Calculated properties

1. gaseous Rh(SiH3)(CO)4, name: tetracarbonyl(silyl)rhodium: ωB97M-V//ωB97X-D3(BJ) root-mean-square radius of the extra electron's orbital in the relaxed anion 2.4 Å
2. gaseous ZrF4(PH3), name: tetrafluoro(phosphine)zirconium: ωB97M-V//ωB97X-D3(BJ) root-mean-square radius of the extra electron's orbital in the relaxed anion 2.1 Å
3. gaseous AlMe2(SH), name: dimethyl(sulfanyl)aluminium: ωB97M-V//ωB97X-D3(BJ) root-mean-square radius of the extra electron's orbital in the relaxed anion 2.5 Å
4. gaseous Al(O)Me, name: methyloxoaluminium: ωB97M-V//ωB97X-D3(BJ) root-mean-square radius of the extra electron's orbital in the relaxed anion 2.3 Å
5. gaseous Ru(CO)2(CNMe), name: dicarbonyl(methyl isocyanide)ruthenium: ωB97M-V//ωB97X-D3(BJ) root-mean-square radius of the extra electron's orbital in the relaxed anion 2.0 Å
6. gaseous HfCl3(Me-amd), name: trichloro(N,N'-dimethylacetamidinato)hafnium: ωB97M-V//ωB97X-D3(BJ) root-mean-square radius of the extra electron's orbital in the relaxed anion 2.0 Å
7. gaseous SiH3(CF3), name: (trifluoromethyl)silane: ωB97M-V//ωB97X-D3(BJ) (remark: the ion is at best metastable) root-mean-square radius of the extra electron's orbital in the relaxed anion 2.0 Å
8. gaseous AlMe(vinyl), name: methyl(vinyl)aluminium: ωB97M-V//ωB97X-D3(BJ) root-mean-square radius of the extra electron's orbital in the relaxed anion 2.2 Å